DFT results

DFT-r2SCAN predicts that an O atom (bonded to 2 In and 1 Ga; 3.60 Å from the defect) at interstitial H (charge -1; as a hydroxyl; nearest metals Ga at 2.4 Å, In at 2.6 Å, Ga at 2.9 Å, Ga at 3.0 Å and Ga at 3.1 Å) in amorphous In-Ga-O with In:Ga = 1:1 (remark: such values missed their lab check; a learned potential made the glass; metals trap two of the electrons, and in HSE06 such forms are almost never as stable as charge +1; includes a lasting rearrangement of the glass) has a quadrupole coupling C_Q of ¹⁷O of 4.07 MHz and a field-gradient asymmetry η of 0.66.
ωB97M-V//r²SCAN+rVV10 with a CCSD(T) cluster correction predicts that the reaction N-H* + ZnEt2 → N-ZnEt* + C2H6 (first ligand exchange) on β-Si3N4 (0001) surface with NH2 and NH densities of 6.0 and 6.0 nm⁻², respectively (1.50 nm² cell) (remark: not checked against measurements) has an adsorption energy before reaction (negative if bound) of -0.81 eV, a reaction energy (from the separated reactants to the separated products) of -1.03 eV, a reaction energy (from the separated reactants to the adsorbed products, before desorption) of -1.32 eV and a desorption energy of the gaseous product of 0.29 eV.
RPBE ΔSCF on r²SCAN+rVV10 geometries gives a Cl atom (in AlCl2; bonded to Al) of the adsorbed product of the step AlCl3 → AlCl2* + Cl* on bare Rh(111) (coverage 1.01 per nm²) (remark: its lab check passed, but had no case like this; the product may have lower forms) a core-level Cl 2p3/2 binding energy (from the Fermi level, calibrated to one measured line) of 198.38 eV.
rev-vdW-DF2 predicts that TMIn on the bare NiAl(110) surface (coverage 1.08 per nm², reacted: split into InC2H6 (on Al and Ni) and CH3 (on Al and Ni), 1 In-C bond opened) (remark: the same calculation in r2SCAN+rVV10 missed its lab check) has a reactive adsorption energy from the gas (negative if exothermic) of -1.54 eV.
transition-state theory on r²SCAN+rVV10 gives one Ar atom in vitreous Si4O5N2 (at one cell's bottleneck, in a ring of 8 Si, 4 N and 4 O atoms, centred 1.83 Å from the nearest atom of the undisturbed glass, closest contact Ar to O 2.45 Å) (remark: not checked against measurements; a learned potential made the glass; uncertain by an order of magnitude or more; a real film may be far more permeable) a log10 of the permeability in mol/(m s Pa) (that cell's, dilute gas, 25 °C) of -65.1, a log10 of the permeability in mol/(m s Pa) (that cell's, dilute gas, 200 °C) of -46.4, a log10 of the permeability in mol/(m s Pa) (that cell's, dilute gas, 400 °C) of -36.8 and a log10 of the permeability in mol/(m s Pa) (that cell's, dilute gas, 900 °C) of -27.2.
RPBE gives B at the Σ13 (431)[-111] symmetric tilt grain boundary in bcc Mo (one solute atom per 1.01 nm²) (remark: only its sign in r2SCAN was checked against measurements) a Rice-Wang change in the work of separation per solute atom (negative if embrittling) (solute left where the cleavage finds it) of 0.59 eV.
PBEsol on r²SCAN geometries gives one impact of a neutral 8 eV He atom on clean W(100) (incident along the normal, on a line that passes 1.16 Å from W at the top and 1.63 Å from W at the top, slab at 0 K, at the moment of the greatest force on the projectile) (remark: not checked against measurements; one trajectory, not a mean) a potential energy (relative to the slab at rest and the projectile far away) of 6.52 eV.
RPBE on r²SCAN geometries predicts that Co on N's site in NbN (space group P-6m2) (remark: not checked against measurements) has a solution energy (against bulk Co and N2) of 6.69 eV.
rev-vdW-DF2//r²SCAN+rVV10 gives the reaction O-[C2H6ClSi]* + MoCl5 → O-MoCl4* + [C2H6ClSi]Cl at a full inhibitor layer of dichlorodimethylsilane (bound by SiMe2Cl2 + H* → SiC2H6Cl* + HCl; 2.8 per nm²), less one molecule per cell, on amorphous SiO2 with 4.1 OH per nm² (1.45 nm² cell) (remark: not checked against measurements; from a constrained structure, not a true saddle; one patch of a glass that a learned potential made; the slab has a lower form; the true top may be higher) a transition-state energy (relative to the separated reactants) of 0.66 eV and an activation barrier (from the adsorbed state) of 1.24 eV.
r²SCAN+rVV10 gives an Al atom (bonded to 3 Cl, and to 3 O of the surface) of intact adsorbed AlCl3 on 4H-SiC(0001), with one OH on each top Si atom (coverage 1.02 per nm²) (remark: an idealized termination) a shortest bond length Al-Cl of 2.22 Å, a longest bond length Al-Cl of 2.23 Å, a shortest bond length Al-O (to the surface) of 2.04 Å, a longest bond length Al-O (to the surface) of 2.05 Å and a height above the adsorbate-free surface's top heavy atom of 1.3 Å.
DFT-r2SCAN gives an O atom (bonded to 1 In, 1 Ga and 1 Zn; 3.16 Å from the defect) at an O vacancy (charge 0; the missing O was bonded to 4 Zn; nearest metals Zn at 1.6 Å, Zn at 1.7 Å, Zn at 1.8 Å, Zn at 1.9 Å and Zn at 2.7 Å) in amorphous InGaZnO_x (In/Ga/Zn molar ratio 1/3/6) (remark: such values missed their lab check; a learned potential made the glass) a quadrupole coupling C_Q of ¹⁷O of 3.88 MHz and a field-gradient asymmetry η of 0.89.
HSE06 on r²SCAN geometries gives an In atom (neighbours O at 2.09, 2.13, 2.16, 2.17 and 2.29 Å; nearest metal Zn at 3.00 Å; 2.59 Å from the defect) at an O vacancy (charge +1; the missing O was bonded to 1 In and 3 Zn; nearest metals Zn at 1.8 Å, Zn at 2.0 Å, Zn at 2.4 Å, In at 2.6 Å and Zn at 3.1 Å) in amorphous In-Zn oxide (In:Zn = 1:3) (remark: not checked against measurements; a learned potential made the glass; it may ionize in a larger cell; this method's Ga and In couplings were 30 to 70% too small in two measured radicals; the isotropic part lacks core polarization; this form is never the stable one in HSE06) an isotropic ¹¹⁵In hyperfine coupling of 105 MHz, a principal ¹¹⁵In hyperfine value (smallest in size) of 101 MHz, a principal ¹¹⁵In hyperfine value (middle in size) of 102 MHz and a principal ¹¹⁵In hyperfine value (largest in size) of 112 MHz.
rev-vdW-DF2 gives Ru(0001) with adsorbed CC(CF3)O a net Bader charge on the adsorbate of -1.06 e, a work function change on adsorption (one adsorbate per 1.02 nm²) of 0.51 eV and a highest harmonic wavenumber of the adsorbate of 1250 cm-1.
PBE0-D3(BJ)//ωB97X-D3(BJ) gives gaseous ReOCl2⁻ (singlet, anion of: dichlorooxorhenium) an electronic energy of the triplet relative to the singlet of 0.15 eV.
r²SCAN+rVV10 gives Zn-Ti codoped zincblende AlN with 25% and 25% of the cations replaced, respectively (stress-free, one quasi-random Al24Zn12Ti12N48 cell) (remark: not checked against measurements) an energy relative to the wurtzite phase of 39.8 meV per formula unit.
DD-r²SCAN gives the F-B pair (F_N–B_Ga) in wurtzite gallium(III) nitride (space group P6_3mc, hexagonal) (in its lowest form at each charge) (remark: its two charges lie on unlike sites or axes; not checked against measurements) a transition level above valence band (+2/0) of 3.01 eV, a pressure coefficient of the transition level's height above the valence band (+2/0) of -9 meV/GPa and a pressure coefficient of the transition level's depth below the conduction band (+2/0) of 47 meV/GPa.
r²SCAN+rVV10 gives Y-substituted Pbca HfO2 (antipolar orthorhombic), Y/(all cations) = 18.8%, compensating O vacancy site fraction = 4.69% (stress-free, one quasi-random Hf26Y6O61 cell) (remark: a more distorted form of the stress-free antipolar phase is lower) a volume per cation site of 34.02 Å³.
HSE06 on r²SCAN geometries gives a Zn atom (bonded to 4 O at 1.83 to 2.08 Å) in amorphous InGaZnO_x (In/Ga/Zn molar ratio 1/1/2) (defect-free, quenched sample 4) (remark: such values missed their lab check; a learned potential made the glass) a quadrupole coupling C_Q of ⁶⁷Zn of -31.6 MHz.
harmonic transition-state theory on rev-vdW-DF2 predicts that the reaction CCCHCC* → CHCC* + C2* on Sc/Si-terminated ScSi(010) (axes c < a < b) (remark: this method missed its lab check on barriers) has a log10 of the forward rate constant in s⁻¹ (200 °C) of 1.6, a log10 of the forward rate constant in s⁻¹ (300 °C) of 3.6 and a log10 of the forward rate constant in s⁻¹ (400 °C) of 5.1.
PW6B95-D3(BJ)//ωB97X-D3(BJ) gives gas-phase ligand exchange between WF6 and Al(N(CH3)2)3 to form W(N(CH3)2)F5 and Al(N(CH3)2)2F (remark: not checked against measurements) a transition-state enthalpy at 298 K (relative to the separated reactants, singlet path, step 2 of 2) of -104.9 kJ/mol.
PBE0-D3(BJ)//ωB97X-D3(BJ) predicts that the gas-phase dissociative ionization e⁻ + Ni(CO)2(py) → Ni(CO)(py) + CO⁺ + 2 e⁻ (py: pyridine) (remark: not checked against measurements) has a thermochemical threshold energy at 0 K of 15.23 eV.
r²SCAN+rVV10 predicts that wurtzite-structure AlN containing 16.7 at.% magnesium and 16.7 at.% silicon relative to total cations ((0001) film at +2% biaxial strain, one quasi-random Al32Mg8Si8N48 cell) has a density of 3.142 g/cm³, an effective polar phonon frequency (perpendicular to c) of 617 cm-1 and an effective polar phonon frequency (along c) of 582 cm-1.
rev-vdW-DF2//r²SCAN+rVV10 predicts that tetrakis(dimethylamido)molybdenum adsorbed on a full inhibitor layer of acetylacetone (enol) (bound by Hacac + OH* → C5H7O2* + H2O; 3.6 per nm²) on amorphous Al2O3 with 7.2 OH/nm² (1.11 nm² cell) (remark: not checked against measurements; one patch of a glass that a learned potential made; the slab has a lower form) has a molecular adsorption energy (negative if bound) of -0.58 eV.
PBE0-D3(BJ) gives gaseous Ru(CO)4 a dipole moment of 1.16 D, a HOMO energy of -6.58 eV, a calculated HOMO-LUMO gap of 3.65 eV, a zero-point energy of 86.7 kJ/mol, a standard entropy at 298 K of 408 J/(mol K) and a harmonic wavenumber of the strongest infrared band of 2101 cm-1.